First-principles data

r2SCAN+rVV10 run on (101)-oriented alpha-cristobalite SiO2 with a silanol number of 4.9 OH/nm2 (all single silanols), reaction O-H* + Si2Cl6 + NMe3 → O-Si(SiCl3)Cl2* + NMe3·HCl (first ligand exchange; SiCl3 = trichlorosilyl), computational cell spanning 1.63 nm^2 finished: zero-point correction to the co-adsorption energy of both molecules before reaction = 0.00 eV